First-principles data

r²SCAN+rVV10 gives the reaction SiH2Br2(g) → SiH2Br* + Br* (dissociative adsorption) at two bonded surface atoms (bare Si and bare Si) on otherwise saturated H/Si(110) surface (1.25 nm² supercell) (remark: this method missed its lab check on barriers) an activation barrier (from the adsorbed state) of 0.02 eV, a transition-state energy (relative to the separated reactants) of -0.50 eV, a reverse barrier of 2.07 eV and an overall barrier (largest rise from any state to a later one) of 0.02 eV.
rev-vdW-DF2//r²SCAN+rVV10 gives the reaction O-HfCl3* + Me2NNH2 → O-HfCl2(NHNMe2)* + HCl (co-reactant's ligand exchange; following O-H* + HfCl4 → O-HfCl3* + HCl; the grafted Hf is bonded to one O and one OH of the surface) on α-cristobalite SiO2(101) with single silanols (one OH per surface Si) at 4.9 per nm² (1.63 nm² surface cell) (remark: r2SCAN+rVV10 missed its lab check on barriers; a barrierless path may exist; a lower path may exist; the saddle may be that of another motion) an activation barrier (from the adsorbed state) of 0.95 eV, a transition-state energy (relative to the separated reactants) of -0.11 eV, a reverse barrier (from an intermediate) of 0.45 eV and an overall barrier (largest rise from any state to a later one, desorption included) of 1.27 eV.
HSE06-D3(BJ)//r²SCAN+rVV10 with a CCSD(T) cluster correction gives the etch step (*N)3SiF + HF(g) + H2O(g) → (*N)2SiF2 + *NH + H2O(g) (HF breaking the Si-N back bond, with H2O as the proton's relay) on amorphous Si3N4 surface terminated with 4.3 NH2 and 4.3 NH per nm² (at the Si atom initially bonded to one F (1.61 Å) and three N (1.74, 1.74, 1.75 Å), 1.74 Å bond cleaved, 1.16 nm² surface cell) (remark: r2SCAN+rVV10 missed its lab check on barriers; a lower path may exist; its edge-sharing tetrahedra may be unusually reactive; one patch of a glass that a learned potential made; one site of one small amorphous model; the surface is metastable, as it has a lower form) an activation barrier (from the adsorbed state) of 2.08 eV, a transition-state energy (relative to the separated reactants) of 0.95 eV and a reverse barrier (from the adsorbed products) of 2.69 eV.